Within r²SCAN, Pd6 Pt1 Ti1 in P4/mmm, tetragonal is found to have an E_form of -0.36 eV per atom.